Formula, Case, Method, Remark, Result
reaction CO* → C* + O* on Si-terminated HfSi(210) (axes b < c < a), -, RPBE//rev-vdW-DF2, not checked against measurements; the surface itself rearranges, reaction energy (each species adsorbed separately) -0.64 eV
otherwise H-covered Ge(001)-2×1, "reaction SnCl4(g) → SnCl3* + Cl* (dissociative adsorption) at the two atoms of one dimer (bare Ge and bare Ge), 2.56 nm² cell", HSE06-D3(BJ)//r2SCAN+rVV10 with a ωB97M-V cluster correction, not checked against measurements, reaction energy (from the separated reactants to the product) -2.81 eV
H-terminated Si0.5Ge0.5(100)-(2×1) with one H per dimer atom, "etch step (*Ge)(*Si)(*SiH)GeH + Cl2(g) → (*Ge)(*SiH)GeHCl + *SiCl (Cl2 breaking the Ge-Si back bond), at the Ge initially bonded to H (1.54 Å), Si (2.40 Å), Si (2.46 Å) and Ge (2.44 Å), breaking its 2.40 Å bond, 1.22 nm² cell", HSE06-D3(BJ)//r2SCAN+rVV10, not checked against measurements; one random arrangement of the alloy, reaction energy (from the separated reactants to the product) -1.88 eV
CH3CHCH(ads) → CH2CHCH(ads) + H(ads) on Al/Cu-terminated η2-CuAl(001) in the b < c < a axis setting, -, r2SCAN+rVV10//rev-vdW-DF2, not checked against measurements, reaction energy (each species adsorbed separately) 0.07 eV
elementary step CH2CHC* + * → CHCHC* + H* on Rh(100), -, optB88-vdW//rev-vdW-DF2, not checked against measurements, reaction energy (each species adsorbed separately) 0.20 eV
reaction Ni(dmap)2* → Ni(dmap)* + dmap* on Ni/Si-terminated NiSi(010) (axes b < a < c), dmap: 1-dimethylamino-2-propoxide, optB88-vdW//rev-vdW-DF2, this method puts whole depositions too far uphill, reaction energy (each species adsorbed separately) -2.00 eV
bare monoclinic ZrO2(001), "etch step SF4(g) → 2 F (each on 2 Zr) + SF2 (on 1 O), with the surface's Zr-O parted (SF4 breaking its S-F bond), 1.07 nm² cell", rev-vdW-DF2//r2SCAN+rVV10, "not checked against measurements; the surface is metastable, as it has a lower form", reaction energy (from the separated reactants to the product) -4.64 eV
the reaction Sc(Me-amd)3* → Sc(CH3NC(CH3)NCH2)(Me-amd)2* + H* on Sc/Si-terminated ScSi(010) (axes c < a < b), "Me-amd: N,N'-dimethylacetamidinate", rev-vdW-DF2, this method puts whole depositions too far uphill, reaction energy (each species adsorbed separately) 0.03 eV